Simulation summary

compound & symmetry & observed & method & result \\
\hline
cubic La2O3 & Ia-3, cubic & density 5.898 g/cm³ (cubic); La2O3 (P-3m1): cohesive energy 7.04 eV per atom & r²SCAN & density 5.87 g/cm³; energy above competing phases -446 meV/atom; cohesive energy 6.96 eV/atom \\
NaCl-type BrRb & - & density 3.35 g/cm³ (face-centred cubic), cohesive energy 140.8 kcal/mol & r2SCAN+rVV10 & density 3.42 g/cm³; energy above competing phases -312 meV/atom; cohesive energy 3.14 eV/atom \\
Sm2Tc3Ga & P63/mmc & - & PBEsol & density 10.04 g/cm³; states at Fermi level 0.69 per eV per atom \\
CuLuO6Y2 & P2/c, monoclinic & - & r²SCAN & density 6.71 g/cm³; energy above competing phases 26 meV/atom; cohesive energy 6.41 eV/atom \\
HfMn4Si4Zr3 & Pm, monoclinic & - & r²SCAN & density 6.75 g/cm³; energy above competing phases 1 meV/atom; cohesive energy 5.34 eV/atom; states at Fermi level 0.24 per eV per atom \\
C21Si19 & C2, monoclinic & - & r²SCAN & density 3.23 g/cm³; cohesive energy 6.42 eV/atom \\
AlTe & P63/mmc, hexagonal & - & r2SCAN+rVV10 & density 4.09 g/cm³; energy above competing phases 2 meV/atom; cohesive energy 3.56 eV/atom \\
La2Ni3 & Cmcm & - & r²SCAN & density 7.30 g/cm³; energy above competing phases 12 meV/atom; cohesive energy 4.62 eV/atom; states at Fermi level 0.80 per eV per atom \\
In4S8Si & F-43m, cubic & - & r²SCAN & density 4.25 g/cm³; cohesive energy 3.52 eV/atom \\
Ir4Sb5Te3 & R3, rhombohedral & - & r²SCAN & density 10.91 g/cm³; energy above competing phases 50 meV/atom; cohesive energy 4.42 eV/atom; states at Fermi level 0.43 per eV per atom \\
NNaSn & P63mc, hexagonal & - & r2SCAN+rVV10 & density 4.96 g/cm³; energy above competing phases 18 meV/atom; cohesive energy 3.34 eV/atom \\
Ta5S2 & I4/mmm & - & r²SCAN & density 13.24 g/cm³; energy above competing phases 43 meV/atom; cohesive energy 7.12 eV/atom; states at Fermi level 0.44 per eV per atom \\
N10Si8Zn3 & P21/m, monoclinic & - & r²SCAN & density 3.46 g/cm³; energy above competing phases 226 meV/atom; cohesive energy 5.11 eV/atom \\
BiSb3Te6 & R3m, rhombohedral & - & r2SCAN+rVV10 & density 6.66 g/cm³; energy above competing phases -3 meV/atom; cohesive energy 2.76 eV/atom \\
GdN4PSi & I-4, tetragonal & - & r²SCAN & density 5.28 g/cm³; energy above competing phases 97 meV/atom; cohesive energy 5.71 eV/atom \\
O17V11 & R-3m, rhombohedral & - & r²SCAN & density 3.87 g/cm³; energy above competing phases 96 meV/atom; cohesive energy 6.12 eV/atom; states at Fermi level 0.53 per eV per atom \\
Li2MgNb4O8 & P2/m, monoclinic & - & r²SCAN & density 5.80 g/cm³; energy above competing phases 5 meV/atom; cohesive energy 6.22 eV/atom \\
Hf2O5SeZr & P21/c, monoclinic & - & r2SCAN+rVV10 & density 9.07 g/cm³; cohesive energy 7.47 eV/atom \\
CuGdHg10S8Se4 & P1, triclinic & - & r2SCANh & density 7.31 g/cm³; energy above competing phases 70 meV/atom \\
Al2P2SZn & Pca21, orthorhombic & - & r²SCAN & density 2.92 g/cm³; energy above competing phases 7 meV/atom; cohesive energy 3.89 eV/atom \\
Li5Cd2N3 & R-3m & - & r²SCAN & density 4.30 g/cm³; energy above competing phases 109 meV/atom; cohesive energy 2.68 eV/atom \\
Cu24Al7Sb & Pm-3m & - & r²SCAN & density 7.72 g/cm³; energy above competing phases 35 meV/atom; cohesive energy 3.93 eV/atom; states at Fermi level 0.25 per eV per atom \\
KNOTi & Pca21, orthorhombic & - & r²SCAN & density 2.97 g/cm³; cohesive energy 5.29 eV/atom \\
Nd4O5Se & P-3m1, trigonal & - & r²SCAN & density 7.01 g/cm³; energy above competing phases 13 meV/atom \\
In2Se3 & Fddd, orthorhombic & In2Se3 (hexagonal): density 5.8 g/cm³ (298 K); In2Se3 (phase not stated): cohesive energy 3.05 eV per atom (heats of formation) & r2SCAN+rVV10 & density 5.96 g/cm³; energy above competing phases 21 meV/atom; cohesive energy 3.32 eV/atom \\
Hf2MgN3 & P-3m1, trigonal & - & r²SCAN & density 10.35 g/cm³; energy above competing phases 38 meV/atom; cohesive energy 6.54 eV/atom; states at Fermi level 0.16 per eV per atom \\
Na2ReO4 & Fd-3m & - & r²SCAN & density 5.25 g/cm³; energy above competing phases 78 meV/atom; cohesive energy 4.86 eV/atom; states at Fermi level 0.55 per eV per atom \\
Al5Pd2 & I4/mmm, tetragonal & - & PBEsol & density 5.44 g/cm³; energy above competing phases 88 meV/atom; states at Fermi level 0.33 per eV per atom \\
CuLiPt3 & P3m1, trigonal & - & r²SCAN & density 15.53 g/cm³; energy above competing phases 82 meV/atom; cohesive energy 4.82 eV/atom; states at Fermi level 0.45 per eV per atom \\
Ca2Ni3O8 & C2/m & - & r2SCAN+U & density 4.44 g/cm³; energy above competing phases 29 meV/atom \\
HMoNO & P3m1, trigonal & - & r2SCAN+rVV10 & density 5.62 g/cm³; energy above competing phases -47 meV/atom; cohesive energy 5.19 eV/atom \\
Mg3MoO6 & R-3, rhombohedral & - & r²SCAN & density 4.07 g/cm³; energy above competing phases 61 meV/atom; cohesive energy 5.40 eV/atom \\